the aqueous-phase reaction between NH<sub>2</sub>OH and Zr(OH)<sub>3</sub>(OZr(OH)<sub>3</sub>) producing Zr(OH)<sub>3</sub>(ONH<sub>2</sub>) and Zr(OH)<sub>4</sub> (1 M undissociated species in pure water, implicit solvent only) was studied in PBE0-D3(BJ)/SMD//B3LYP-D4 (remark: checked against only a few measurements), where its change in Gibbs energy on reaction at 25 °C equals -12.8 kJ mol⁻¹. The 13 non-hydroxyl O atoms (those within 4 Å of the defect) at interstitial H (charge -1; as a hydroxyl; nearest metals Ga at 2.4 Å, In at 2.5 Å, Zn at 2.6 Å, In at 2.6 Å and Ga at 3.5 Å) in amorphous phase of InGaZnO<sub>4</sub> (3 K/ps quench) was studied in DFT-r2SCAN (remark: not checked against measurements; a learned potential made the glass; metals trap two of the electrons, and in HSE06 such forms are almost never as stable as charge +1; includes a lasting rearrangement of the glass; without the cell's charged background, about 0.2 eV higher per unit of positive charge), where its mean initial-state ΔE<sub>B</sub>(O 1s) relative to the same atoms with no defect equals 0.28 eV. An ordered monolayer of the phosphonic acid C10H6F17O3P (R-PO(OH)2 → RPO3H* + ½ H2, R = 1H,1H,2H,2H-perfluorodecyl) on unmodified TiN (100) surface was studied in BEEF-vdW on rev-vdW-DF2 geometries (remark: this kind of calculation missed its lab check), where its grafting density σ with minimum energy per molecule (σ = 2.8, 3.2 or 3.74) equals 3.20 molecules/nm². An In atom (bonded to 5 O at 2.07 to 2.18 Å) in amorphous In-Ga oxide (In:Ga = 1:2) (defect-free, quenched sample 1) was studied in LAK on r2SCAN geometries (remark: such values missed their lab check, which had only other elements; a learned potential made the glass), where its ¹¹⁵In NMR quadrupolar coupling parameter C_Q equals -242 MHz. H2 adsorbed on a full inhibitor layer of acetylacetone (enol) (bound by Hacac → C5H7O2* + ½ H2; 3.3 per nm²) on clean Mo(110) (surface cell area 1.54 nm²) was studied in optB88-vdW//r2SCAN+rVV10 (remark: r2SCAN+rVV10 missed its lab check on layers' densities and losses), where its energy of molecular adsorption, with negative values meaning bound equals -0.08 eV. the gas-phase dissociative ionization e⁻ + AlCl(NHtBu) → AlCl⁺ + NHtBu + 2 e⁻ was studied in B2GP-PLYP-D3(BJ)//ωB97X-D3(BJ) (remark: not checked against measurements), where its 0 K thermochemical limit for the reaction equals 11.42 eV. Within r2SCAN+rVV10, a surface Ru atom (bonded to 9 Ru, and to Cl of the adsorbate; 1.2 Å below the adsorbate-free surface's top heavy atom; one of 3 alike) beside intact adsorbed Si2Cl6 on 0.25 ML O(hcp)/Ru(0001)-(2×2) (0.99 nm⁻² coverage) (remark: at best metastable, as a reacted form is lower) is found to have a length of the shortest ruthenium–ruthenium bond of 2.57 angstrom, a d<sub>max</sub>(Ru–Ru) of 2.73 angstrom and a surface–adsorbate Ru–Cl bond length of 2.42 angstrom. Within DFT-r2SCAN, an O atom (bonded to 1 In and 2 Ga; 3.59 Å from the defect) at an O vacancy (charge +2; the missing O was bonded to 3 Ga; nearest metals Ga at 1.8 Å, Ga at 2.1 Å, Ga at 2.3 Å, In at 2.8 Å and Ga at 3.3 Å) in amorphous In-Ga-Zn oxide (In:Ga:Zn = 1:4:1) (remark: such values missed their lab check; a learned potential made the glass; includes a lasting rearrangement of the glass) is found to have a ¹⁷O QCC (C_Q) of 5.33 MHz and an asymmetry parameter η of the electric field gradient tensor of 0.24.